r²SCAN predicts that Ru on the Si site at the (131) twin boundary in C54 TiSi₂ (substituting on the most compressed Si site, one solute atom per 0.73 nm², with a the shortest axis and c the longest) (remark: not checked against measurements) has a segregation energy from a substitutional site in bulk TiSi2 (negative if bound) of -0.79 eV.
r2SCAN+rVV10 gives S substituting for Si at the coincidence interface of C54 TiSi2(001) with two sheets of graphene (substituting for Si 1.4 Å from the interface plane, one solute atom per 0.59 nm², matched at 1:4 surface cells, rotated by 0.1°, graphene strained by -2.8% and -3.4%, with a the shortest axis and c the longest) (remark: not checked against measurements; an idealized interface, with no sites tried inside the graphene; the solute relaxes over 1 Å off that site) a segregation energy from a substitutional site in bulk TiSi2 (negative if bound) of 0.12 eV.
r²SCAN gives B substituting for Si at the coincidence interface of C54 TiSi2(001) with Ti-terminated TiN(111) (substituting for Si 4.1 Å from the interface plane, one solute atom per 1.38 nm², matched at 7:19 surface cells, rotated by 4.2°, TiN strained by -3.1% and -3.6%, with a the shortest axis and c the longest) (remark: not checked against measurements; an idealized interface, with no sites tried inside the TiN; the host has moments that may be an artifact; the interface was relaxed in a higher electronic state; the solute relaxes over 1 Å off that site) a segregation energy from a substitutional site in bulk TiSi2 (negative if bound) of -0.82 eV.
GGA-PBEsol gives As substituting for Si at the coincidence interface of C54 TiSi2(001) with bcc Ta(110) (one solute atom per 1.18 nm², matched at 6:15 surface cells, rotated by 10.7°, Ta strained by 1.6% and 0.2%, with a the shortest axis and c the longest) (remark: not checked against measurements; an idealized interface, with no sites tried inside the Ta) a segregation energy from a substitutional site in bulk TiSi2 (negative if bound) (most stable site) of -0.23 eV.